DFT-r2SCAN gives heavily silicon-doped BAs (F-43m, 1.1×10²¹ dopant atoms/cm³ on 3.12% of the boron sites) (periodic array of neutral dopants, at the undoped r2SCAN lattice) (remark: not checked against measurements) a shift of the Fermi level relative to the conduction band edge due to spin-orbit coupling (rigid-band undoped host, same electron count) of 0.000 eV.
DFT-r2SCAN gives heavily doped AlAs (F-43m) with 1.56% substitution of As by S ([S] = 3.4×10²⁰ cm⁻³) (periodic array of neutral dopants, at the undoped r2SCAN lattice) (remark: not checked against measurements) a shift of the Fermi level relative to the conduction band edge due to spin-orbit coupling (rigid-band undoped host, same electron count) of 0.000 eV.